Computed values

formula & space group & theory & magnetic moment per atom [μ_B/atom] \\
\hline
MgO & P3m1 & r²SCAN & 0.0 \\